Simulation summary

When a Pnma CaTiO3 (010)/Fm-3m NaCl (100) stack is calculated with r²SCAN+rVV10, the work of separation is 1.06 J/m², the shortest interfacial contact distance is 2.41 Å and the interface dipole (ID) is 0.188 eV. We ran r²SCAN+rVV10 on a P2_12_12_1 BaSiO3 (001)/Fm-3m BaO (100) stack and found that its work of separation is 0.442 J/m², its shortest interfacial contact distance is 2.72 Å and its interface dipole (ID) is 0.0674 eV. When FeI2 (2L) is calculated with r²SCAN+rVV10, the work of separation is 0.219 J/m², the interlayer shear stiffness is 9.48 GPa/nm and the interlayer gap between outermost atomic planes is 3.55 Å. We ran r²SCAN+rVV10 on a Fm-3m VN (100)/Pm-3m NiAl (110) stack and found that its work of separation is 1.77 J/m², its shortest interfacial contact distance is 1.93 Å and its contact potential difference (CPD) is -1.15 eV. We ran r²SCAN+rVV10 on the Sb (0001)/HfO2 (001) (tetragonal zirconia structure) interface (remark: this method failed a lab check: a work of adhesion's change between two substrates) and found that its work of separation is 0.360 J/m² and its W_adh (upper limit 2 × metal surface energy) is 0.361 J/m². When an I4/m Zr5Te4 (100)/P6_3/mmc YSF (0001) stack is calculated with r²SCAN+rVV10 (remark: this method failed a lab check: work of separation), the work of separation is 0.757 J/m². When I4/mmm CaO2(001) on P-1 HfZrO4(001) [baddeleyite (001)] is calculated with r²SCAN+rVV10, the work of separation is 0.816 J/m², the shortest interfacial contact distance is 2.12 Å and the interface dipole (ID) is -0.678 eV. We ran r²SCAN+rVV10 on Cmc21 HfGeTe4(010) on Pa-3 FeS2(100) and found that its work of separation is 0.426 J/m², its shortest interfacial contact distance is 2.64 Å and its interface dipole (ID) is -0.426 eV. We ran r²SCAN+rVV10 on R-3c Al2O3(0001) on P-3m1 TiS2(0001) and found that its work of separation is 0.629 J/m², its shortest interfacial contact distance is 2.50 Å and its interface dipole (ID) is -0.684 eV. When I4/mmm SnF4(001) on Cmcm BaZnOS(010) is calculated with r²SCAN+rVV10, the work of separation is 0.558 J/m², the shortest interfacial contact distance is 2.83 Å and the interface dipole (ID) is 1.29 eV. We ran r²SCAN+rVV10 on a P-3m1 Ag2BaS2 (0001)/R-3m Bi2Te3 (0001) stack and found that its work of separation is 0.516 J/m², its shortest interfacial contact distance is 2.85 Å and its interface dipole (ID) is 0.492 eV. When the Cd (0001)/NaCl (110) (rock salt type) interface is calculated with r²SCAN+rVV10 (remark: this method failed a lab check: a work of adhesion's change between two substrates), the work of separation is 0.320 J/m², the W_adh (upper limit 2 × metal surface energy) is 0.324 J/m² and the Young's contact angle is 107 deg.